- AlSb in F-43m, O on Sb's site, charge +1, O relaxed off the site, no free-carrier scattering, 1e20 defects/cm³: PBEsol (partly with r2SCAN force constants) + T-matrix and Boltzmann transport (remark: the same calculation in r2SCAN missed its lab check on dopants that give free carriers; the defect's scattering is probably a little low) mode-averaged phonon-defect scattering rate at 0.5 THz with only the interatomic force constants (IFCs) perturbed 0.73 ns⁻¹, mode-averaged phonon-defect scattering rate at 1 THz with only the interatomic force constants (IFCs) perturbed 57 ns⁻¹, mode-averaged phonon-defect scattering rate at 1.5 THz with only the interatomic force constants (IFCs) perturbed 98 ns⁻¹, mode-averaged phonon-defect scattering rate at 2 THz with only the interatomic force constants (IFCs) perturbed 110 ns⁻¹, mode-averaged phonon-defect scattering rate at 3 THz with only the interatomic force constants (IFCs) perturbed 160 ns⁻¹